{"compound": "InGaZnO4 in the amorphous phase", "system": "O atom (bonded to 1 In, 1 Ga and 2 Zn; 2.53 Å from the defect) at interstitial H (charge +1; as a hydroxyl; nearest metals Ga at 2.4 Å, Zn at 2.5 Å, Zn at 2.7 Å, Zn at 2.8 Å and Ga at 2.9 Å)", "method": "HSE06 on r2SCAN geometries", "remark": "such values missed their lab check; a learned potential made the glass; includes a lasting rearrangement of the glass", "C_Q (e²qQ/h) of ¹⁷O [MHz]": -3.13}
{"compound": "amorphous In-Ga-Zn oxide (In:Ga:Zn = 10:1:1)", "system": "O atom (bonded to 3 In and 1 Zn; 1.88 Å from the defect) at an O vacancy (charge +2; the missing O was bonded to 2 In, 1 Ga and 1 Zn; nearest metals Zn at 1.9 Å, In at 2.3 Å, In at 2.5 Å, Ga at 2.5 Å and Ga at 3.6 Å)", "method": "r2SCAN", "remark": "such values missed their lab check; a learned potential made the glass", "C_Q (e²qQ/h) of ¹⁷O [MHz]": -3.15, "electric field gradient asymmetry parameter": 0.71}
{"compound": "amorphous In-Ga-Zn-O (In:Ga:Zn = 1:2:1)", "system": "O atom (of a hydroxyl; neighbours Ga at 1.81 Å (which has 4 O), In at 2.09 Å (5 O); H at 1.025 Å; 1.02 Å from the defect) at an O vacancy holding two H (charge +2; as one H on metal and a hydroxyl; the missing O was bonded to 1 Ga and 3 Zn; nearest metals Zn at 1.8 Å, Zn at 1.9 Å, Zn at 2.1 Å, Ga at 2.4 Å and In at 3.4 Å)", "method": "LAK on r2SCAN geometries", "remark": "such values missed their lab check; a learned potential made the glass", "C_Q (e²qQ/h) of ¹⁷O [MHz]": 5.78, "electric field gradient asymmetry parameter": 0.26}
{"compound": "amorphous In-Ga-Zn-O (In:Ga:Zn = 2:1:3)", "system": "O atom (bonded to 2 Ga and 2 Zn; to 1 Ga and 2 Zn without the defect; 3.84 Å from the defect) at interstitial H (charge +1; as a hydroxyl; nearest metals Zn at 2.3 Å, Zn at 2.4 Å, Ga at 2.5 Å, In at 2.9 Å and In at 2.9 Å)", "method": "r2SCAN", "remark": "such values missed their lab check; a learned potential made the glass", "C_Q (e²qQ/h) of ¹⁷O [MHz]": 3.38, "electric field gradient asymmetry parameter": 0.30}
{"compound": "amorphous In-Ga-Zn-O (In:Ga:Zn = 4:1:1)", "system": "O atom (of a hydroxyl; neighbours In at 2.11 Å (which has 5 O), Zn at 2.12 Å (4 O), Zn at 2.42 Å (5 O); H at 0.985 Å; 0.99 Å from the defect) at interstitial H (charge -1; as a hydroxyl; nearest metals Zn at 2.3 Å, Ga at 2.5 Å, In at 2.5 Å, Zn at 2.7 Å and Ga at 2.8 Å)", "method": "LAK on r2SCAN geometries", "remark": "such values missed their lab check; a learned potential made the glass; it may ionize in a larger cell; metals trap two of the electrons, and in HSE06 such forms are almost never as stable as charge +1", "C_Q (e²qQ/h) of ¹⁷O [MHz]": -5.46, "electric field gradient asymmetry parameter": 0.70}
{"compound": "amorphous In-Zn oxide (In:Zn = 1:3)", "system": "O atom (bonded to 1 In and 3 Zn at 1.91 to 2.16 Å) (the 3rd highest in coupling of 3 such), defect-free, quenched sample 4", "method": "r2SCAN with semicore states", "remark": "such values missed their lab check; a learned potential made the glass", "C_Q (e²qQ/h) of ¹⁷O [MHz]": -3.02}
{"compound": "amorphous In-Ga-Zn-O (In:Ga:Zn = 1:3:6)", "system": "O atom (bonded to 1 Ga and 2 Zn; 3.81 Å from the defect) at interstitial H (charge -1; as H on metal; nearest metals Zn at 1.6 Å, Zn at 1.6 Å, In at 2.7 Å, Zn at 3.1 Å and Zn at 3.2 Å)", "method": "HSE06 on r2SCAN geometries", "remark": "such values missed their lab check; a learned potential made the glass; usually not the lowest form at this charge; includes a lasting rearrangement of the glass", "C_Q (e²qQ/h) of ¹⁷O [MHz]": 5.71}